DFT results

DFT (PBEsol) predicts that an unsupported Ø 0.84 nm nanowire with [111] axial orientation, made of AlCo (space group Pm3̄m) (24 atoms per unit cell, composition Al₁₂Co₁₂, T = 300 K, transport along the wire axis, projected onto atomic spheres) has a G_undercoordinated/G_total (ballistic) of 87.0 %.
r2SCAN meta-GGA gives a substrate-free layer, 1.84 nm thick, parallel to the (111) plane of CoSi₂ (space group Fm3̄m) (18 atomic layers, Si termination top and bottom, bulk-truncated d12(Si–Co) = 0.77 Å, ordered H adatoms (8.2 nm⁻²) on the top face only, 300 K, I ∥ [101̄], site-projected within atomic spheres) a proportion of the total ballistic conductance G_bal in atomic plane 18 from the top (a plane of silicon) of 3.4 %.
r2SCAN meta-GGA gives a substrate-free layer, 0.78 nm thick, parallel to the (111) plane of AlRu (space group Pm3̄m) (thickness 9 atomic layers, two Al-terminated surfaces, plus an ordered top-side Cl adlayer, areal density 6.5 at./nm², T = 300 K, I ∥ [101̄], resolved by atomic-sphere weights) a proportion of the total ballistic conductance G_bal in atomic plane 6 from the top (a plane of ruthenium) of 14.5 %, a proportion of the total ballistic conductance G_bal in atomic plane 7 from the top (a plane of aluminum) of 0.9 %, a proportion of the total ballistic conductance G_bal in atomic plane 8 from the top (a plane of ruthenium) of 30.1 % and a proportion of the total ballistic conductance G_bal in atomic plane 9 from the top (a plane of aluminum) of 2.6 %.
r2SCAN meta-GGA predicts that a free-standing 0.67 nm thick (010) film of NiSi (space group Pnma) (4 atomic layers, with 3.5 H atoms/nm² adsorbed in an ordered layer on the top face, 300 K, current along [100], by projection on atomic spheres) has a relative contribution of adsorbed hydrogen to the ballistic conductance of 0.2 %, a relative contribution of atomic layer 1 from the top (nickel and silicon) to the ballistic conductance of 24.1 %, a relative contribution of atomic layer 2 from the top (nickel and silicon) to the ballistic conductance of 21.9 %, a relative contribution of atomic layer 3 from the top (nickel and silicon) to the ballistic conductance of 23.4 % and a relative contribution of atomic layer 4 from the top (nickel and silicon) to the ballistic conductance of 30.3 %.